Within DFT-PBEsol, the (110) surface of ZrTiN2 (space group P4/mmm) (6.6 Å film) is found to have a workfunction of 2.51 eV.
A V_O⁰ center (next to 1 Hf and 1 Zr) in HfZr₃O₈ (space group #121) (24-atom cell, chemical potentials of the pure elements) was studied in DFT (LDA) (remark: doubtful: it includes the strain energy of another functional's geometry), where its formation enthalpy equals 6.62 eV.
BaPbLaPO₆ (space group #216) was studied in MACE-MPA-0 (machine-learned potential), where its mean atomic volume equals 14.0 Å³ per atom.
Within DFT-PBE, Bi substituting for Ge (9-fold site) in Nb5Ge3 (space group I4/mcm) (16.7% Bi) is found to have an a of 6.812 angstrom, a c of 12.19 angstrom, a mean dopant-site bond length (CN = 9) of 2.832 angstrom and a ΔV_atom/V_atom of 4.417 %.